r2SCAN+rVV10 gives MgZn3S4 in P-43m (substrate: Si(001)) an epitaxial strain on Si(001) (best simple match) of 0.1 %, a misfit strain for the best symmetry-preserving match to Si(001) of 0.1 %, a lattice mismatch strain with Si(001) for the best simple match that retains symmetry of 0.1 % and a minimal coincident interface area (MCIA) with Si(001) at 2% tolerance of 30 Å².